- H interstitial defect in amorphous InGaZnO4, simulation cell of 168 atoms, sample ID 7: r2SCAN + transition-state theory (remark: a learned potential made the glass; the activation energy is too high, to judge by measurements) base-10 logarithm of the defect diffusivity in cm²/s at 100 °C in the +1 charge state -17.6, base-10 logarithm of the defect diffusivity in cm²/s at 200 °C in the +1 charge state -14.3, base-10 logarithm of the defect diffusivity in cm²/s at 300 °C in the +1 charge state -12.2, base-10 logarithm of the defect diffusivity in cm²/s at 400 °C in the +1 charge state -10.7
- oxygen vacancy (V_O) in amorphous indium gallium zinc oxide with In:Ga:Zn = 5:1:6, simulation cell of 162 atoms, sample ID 2: HISS + transition-state theory with r2SCAN prefactors (remark: a learned potential made the glass; not checked against measurements; corrected for the glass's own relaxation) base-10 logarithm of the defect diffusivity in cm²/s at 100 °C in the +2 charge state -22.6, base-10 logarithm of the defect diffusivity in cm²/s at 200 °C in the +2 charge state -17.8, base-10 logarithm of the defect diffusivity in cm²/s at 300 °C in the +2 charge state -14.8, base-10 logarithm of the defect diffusivity in cm²/s at 400 °C in the +2 charge state -12.6
- interstitial H in amorphous In-Ga-Zn oxide (In:Ga:Zn = 3:1:1), 168-atom sample no. 3: HISS + transition-state theory with r2SCAN prefactors (remark: a learned potential made the glass; the activation energy is too high, to judge by measurements; corrected for the glass's own relaxation) base-10 logarithm of the defect diffusivity in cm²/s at 100 °C in the +1 charge state -19.8, base-10 logarithm of the defect diffusivity in cm²/s at 200 °C in the +1 charge state -15.7, base-10 logarithm of the defect diffusivity in cm²/s at 300 °C in the +1 charge state -13.0, base-10 logarithm of the defect diffusivity in cm²/s at 400 °C in the +1 charge state -11.2
- vacant O site in amorphous Ga–Zn oxide (Ga:Zn = 1:2), simulation cell of 156 atoms, sample ID 3: HSE06 + transition-state theory with r2SCAN prefactors (remark: a learned potential made the glass; not checked against measurements; corrected for the glass's own relaxation) base-10 logarithm of the defect diffusivity in cm²/s at 100 °C in the +2 charge state -18.3, base-10 logarithm of the defect diffusivity in cm²/s at 200 °C in the +2 charge state -14.6, base-10 logarithm of the defect diffusivity in cm²/s at 300 °C in the +2 charge state -12.3, base-10 logarithm of the defect diffusivity in cm²/s at 400 °C in the +2 charge state -10.7
- hydrogen interstitial (H_i) in amorphous Ga-Zn oxide with Ga:Zn = 1:5, simulation cell of 150 atoms, sample ID 1: HSE06 + transition-state theory with r2SCAN prefactors (remark: a learned potential made the glass; the activation energy is too high, to judge by measurements) base-10 logarithm of the defect diffusivity in cm²/s at 100 °C in the +1 charge state -19.8, base-10 logarithm of the defect diffusivity in cm²/s at 200 °C in the +1 charge state -15.7, base-10 logarithm of the defect diffusivity in cm²/s at 300 °C in the +1 charge state -13.1, base-10 logarithm of the defect diffusivity in cm²/s at 400 °C in the +1 charge state -11.2
- hydrogen interstitial (H_i) in a-In-Ga-Zn-O with In:Ga:Zn = 2:1:3, simulation cell of 162 atoms, sample ID 6: DD-PBE0 + transition-state theory with r2SCAN prefactors (remark: a learned potential made the glass; the activation energy is too high, to judge by measurements) base-10 logarithm of the defect diffusivity in cm²/s at 100 °C in the +1 charge state -20.2, base-10 logarithm of the defect diffusivity in cm²/s at 200 °C in the +1 charge state -16.2, base-10 logarithm of the defect diffusivity in cm²/s at 300 °C in the +1 charge state -13.6, base-10 logarithm of the defect diffusivity in cm²/s at 400 °C in the +1 charge state -11.7
- oxygen vacancy (V_O) in amorphous indium gallium zinc oxide with In:Ga:Zn = 4:1:1, simulation cell of 174 atoms, sample ID 4: r2SCAN + transition-state theory (remark: a learned potential made the glass; not checked against measurements; corrected for the glass's own relaxation) base-10 logarithm of the defect diffusivity in cm²/s at 100 °C in the +2 charge state -16.8, base-10 logarithm of the defect diffusivity in cm²/s at 200 °C in the +2 charge state -13.4, base-10 logarithm of the defect diffusivity in cm²/s at 300 °C in the +2 charge state -11.2, base-10 logarithm of the defect diffusivity in cm²/s at 400 °C in the +2 charge state -9.7
- interstitial H in amorphous In-Ga-Zn oxide (In:Ga:Zn = 10:1:1), 177-atom sample no. 6: HSE06 (relaxed in HSE06) + transition-state theory with r2SCAN prefactors (remark: a learned potential made the glass; the activation energy is too high, to judge by measurements) base-10 logarithm of the defect diffusivity in cm²/s at 100 °C in the +1 charge state -17.6, base-10 logarithm of the defect diffusivity in cm²/s at 200 °C in the +1 charge state -14.0, base-10 logarithm of the defect diffusivity in cm²/s at 300 °C in the +1 charge state -11.8, base-10 logarithm of the defect diffusivity in cm²/s at 400 °C in the +1 charge state -10.2
- vacant O site in amorphous In–Zn oxide (In:Zn = 1:2), simulation cell of 156 atoms, sample ID 1: DD-PBE0 + transition-state theory with r2SCAN prefactors (remark: a learned potential made the glass; not checked against measurements) base-10 logarithm of the defect diffusivity in cm²/s at 100 °C in the +2 charge state -19.7, base-10 logarithm of the defect diffusivity in cm²/s at 200 °C in the +2 charge state -15.8, base-10 logarithm of the defect diffusivity in cm²/s at 300 °C in the +2 charge state -13.2, base-10 logarithm of the defect diffusivity in cm²/s at 400 °C in the +2 charge state -11.4
- hydrogen interstitial (H_i) in a-In-Ga-Zn-O with In:Ga:Zn = 2:3:1, mean across samples: HSE06 + transition-state theory with r2SCAN prefactors (remark: a learned potential made the glass; the activation energy is too high, to judge by measurements) base-10 logarithm of the defect diffusivity in cm²/s at 100 °C in the +1 charge state -19.4, base-10 logarithm of the defect diffusivity in cm²/s at 200 °C in the +1 charge state -15.7, base-10 logarithm of the defect diffusivity in cm²/s at 300 °C in the +1 charge state -13.2, base-10 logarithm of the defect diffusivity in cm²/s at 400 °C in the +1 charge state -11.5
- interstitial H in amorphous Ga-Zn oxide (Ga:Zn = 1:1), 162-atom sample no. 5: HSE06 + transition-state theory with r2SCAN prefactors (remark: a learned potential made the glass; the activation energy is too high, to judge by measurements) log D (base 10, D in cm²/s) at 100 °C with EF pinned at the CBM and trapping in the -1 charge state -15.4, log D (base 10, D in cm²/s) at 200 °C with EF pinned at the CBM and trapping in the -1 charge state -12.6, log D (base 10, D in cm²/s) at 300 °C with EF pinned at the CBM and trapping in the -1 charge state -10.8, log D (base 10, D in cm²/s) at 400 °C with EF pinned at the CBM and trapping in the -1 charge state -9.5
- interstitial H in amorphous In-Ga-Zn oxide (In:Ga:Zn = 2:1:2), 161-atom sample no. 5: HSE06 + transition-state theory with r2SCAN prefactors (remark: a learned potential made the glass; the activation energy is too high, to judge by measurements) base-10 logarithm of the defect diffusivity in cm²/s at 100 °C in the +1 charge state -20.3, base-10 logarithm of the defect diffusivity in cm²/s at 200 °C in the +1 charge state -16.3, base-10 logarithm of the defect diffusivity in cm²/s at 300 °C in the +1 charge state -13.7, base-10 logarithm of the defect diffusivity in cm²/s at 400 °C in the +1 charge state -11.9
- vacant O site in amorphous In–Zn oxide (In:Zn = 2:1), simulation cell of 168 atoms, sample ID 6: HSE06 + transition-state theory with r2SCAN prefactors (remark: a learned potential made the glass; not checked against measurements) base-10 logarithm of the defect diffusivity in cm²/s at 100 °C in the +2 charge state -13.6, base-10 logarithm of the defect diffusivity in cm²/s at 200 °C in the +2 charge state -11.1, base-10 logarithm of the defect diffusivity in cm²/s at 300 °C in the +2 charge state -9.4, base-10 logarithm of the defect diffusivity in cm²/s at 400 °C in the +2 charge state -8.3
- an O vacancy in amorphous In-Ga oxide (In:Ga = 1:1), 180-atom sample no. 4: HISS + transition-state theory with r2SCAN prefactors (remark: a learned potential made the glass; not checked against measurements; corrected for the glass's own relaxation) base-10 logarithm of the defect diffusivity in cm²/s at 100 °C in the +2 charge state -26.9, base-10 logarithm of the defect diffusivity in cm²/s at 200 °C in the +2 charge state -21.2, base-10 logarithm of the defect diffusivity in cm²/s at 300 °C in the +2 charge state -17.5, base-10 logarithm of the defect diffusivity in cm²/s at 400 °C in the +2 charge state -14.9
- interstitial H in amorphous In-Ga oxide (In:Ga = 1:2), 180-atom sample no. 6: HSE06 + transition-state theory with r2SCAN prefactors (remark: a learned potential made the glass; the activation energy is too high, to judge by measurements) base-10 logarithm of the defect diffusivity in cm²/s at 100 °C in the +1 charge state -17.3, base-10 logarithm of the defect diffusivity in cm²/s at 200 °C in the +1 charge state -14.0, base-10 logarithm of the defect diffusivity in cm²/s at 300 °C in the +1 charge state -11.8, base-10 logarithm of the defect diffusivity in cm²/s at 400 °C in the +1 charge state -10.3
- hydrogen interstitial (H_i) in a-In-Ga-Zn-O with In:Ga:Zn = 3:2:1, simulation cell of 174 atoms, sample ID 7: DD-PBE0 + transition-state theory with r2SCAN prefactors (remark: a learned potential made the glass; the activation energy is too high, to judge by measurements) base-10 logarithm of the defect diffusivity in cm²/s at 100 °C in the +1 charge state -19.3, base-10 logarithm of the defect diffusivity in cm²/s at 200 °C in the +1 charge state -15.3, base-10 logarithm of the defect diffusivity in cm²/s at 300 °C in the +1 charge state -12.8, base-10 logarithm of the defect diffusivity in cm²/s at 400 °C in the +1 charge state -11.0